DD-PBE0 on HSE06 geometries run on wurtzite AlN (#186), complex formed by a sulfur substitutional on nitrogen and an oxygen substitutional on nitrogen, charge +1, spin 1/2, about C1 symmetry, nucleus: Al with 4 N at 1.87 to 1.89 Å, 5.01 Å from the atom with the most spin (remark: this charge is never the stable one; the isotropic part lacks core polarization) finished: isotropic ²⁷Al hyperfine coupling a = 32.2 MHz, axial ²⁷Al hyperfine coupling b (A∥ = a + 2b) = 1.81 MHz
r2SCAN on HSE06 geometries run on α-Al2O3 (R-3c), interstitial Ru, charge -1, spin 1/2, about C1 symmetry, nucleus: Al with 6 O at 1.80 to 1.99 Å, 4.55 Å from the atom with the most spin (remark: this charge is never the stable one; the isotropic part lacks core polarization) finished: isotropic ²⁷Al hyperfine coupling a = 35.3 MHz, axial ²⁷Al hyperfine coupling b (A∥ = a + 2b) = 1.82 MHz